First-principles data

ZnO in the NaCl (B1) structure containing 41.7% cadmium on the metal sites, stress-free, one quasi-random Zn28Cd20O48 cell by HSE06 on r2SCAN+rVV10 geometries (remark: the same calculation in r2SCAN+rVV10 missed its lab check) → total energy relative to the wurtzite structure 190.0 meV per formula unit
wurtzite AlN with B on 8.33% of the cation sites and Lu on 8.33% of the cation sites, stress-free, one quasi-random Al40B4Lu4N48 cell by r2SCAN+rVV10 → average Born dynamical charge of Al transverse to the c axis 2.57 e, mean Z*zz of Al (z ∥ c) 2.74 e, average Born dynamical charge of B transverse to the c axis 2.40 e, mean Z*zz of B (z ∥ c) 2.41 e, average Born dynamical charge of Lu transverse to the c axis 2.87 e, mean Z*zz of Lu (z ∥ c) 2.98 e